Computed values

## WC (Fm3̄m, #225)
LDA results
mean density of states in a window of roughly ±0.4 eV centred on E_F: 0.513 states/eV per atom

## Sn₆CuAu₅ (C2/m, #12)
PBEsol results
mean density of states in a window of roughly ±0.4 eV centred on E_F: 0.398 states/eV per atom

## ZrN (Immm, #71)
WC results
mean density of states in a window of roughly ±0.4 eV centred on E_F: 0.333 states/eV per atom

## Cd2SnSSe2 (P3m1)
PBEsol results
remark: doubtful
mean density of states in a window of roughly ±0.4 eV centred on E_F: 0.093 states/eV per atom

## SnCdTe₃ (R3m, #160), Sb(Sn), 25% Sb
PBEsol results
mean density of states in a window of roughly ±0.4 eV centred on E_F: 0.582 states/eV per atom

## rutile-type IrO₂, neutral Vac(O), 24-atom cell
PBEsol results
mean density of states in a window of roughly ±0.4 eV centred on E_F: 0.478 states/eV per atom

## GaCaN (P4/nmm, #129)
PBEsol results
remark: doubtful
mean density of states in a window of roughly ±0.4 eV centred on E_F: 0.142 states/eV per atom

## CoRuMoTi₃ (P4mm, #99), under +0.5% of biaxial strain in the (001) plane
PBE results
mean density of states in a window of roughly ±0.4 eV centred on E_F: 0.801 states/eV per atom
spin polarisation of the electronic states near the Fermi level: 0.76 %
maximum local spin moment: 0.557 Bohr magnetons

## Ga₅N₂P₂As (R3m, #160), neutral Hᵢ, 40-atom cell
LDA results
mean density of states in a window of roughly ±0.4 eV centred on E_F: 0.095 states/eV per atom

## Li₂Si (R3̄m, #166), Ag(Li) (13-fold site), 25% Ag
PBEsol results
mean density of states in a window of roughly ±0.4 eV centred on E_F: 0.199 states/eV per atom

## Hf2S2SeTe (Pm), neutral S vacancy (site 1 of 2), 24-atom cell
rev-vdW-DF2 results
mean density of states in a window of roughly ±0.4 eV centred on E_F: 0.378 states/eV per atom

## FeLiAs (P4/nmm, #129), Ge(As), 1 in 8
PBEsol results
mean density of states in a window of roughly ±0.4 eV centred on E_F: 0.618 states/eV per atom
spin polarisation of the electronic states near the Fermi level: -28.10 %
maximum local spin moment: 1.111 Bohr magnetons

## Au3Mg2 (P-3m1), Pb substituting for Mg, 8.33% Pb
PBEsol+D3(BJ) results
mean density of states in a window of roughly ±0.4 eV centred on E_F: 0.308 states/eV per atom

## NbZrHfS₆ (P3m1, #156), neutral Zr(Nb), 36-atom cell
r2SCAN+D3(BJ) results
mean density of states in a window of roughly ±0.4 eV centred on E_F: 0.226 states/eV per atom

## IrTiO₄ (Cmmm, #65)
LAK results
mean density of states in a window of roughly ±0.4 eV centred on E_F: 0.347 states/eV per atom

## rock-salt HfC (Fm3̄m, #225), Si(C), 1 in 27
r2SCAN results
mean density of states in a window of roughly ±0.4 eV centred on E_F: 0.127 states/eV per atom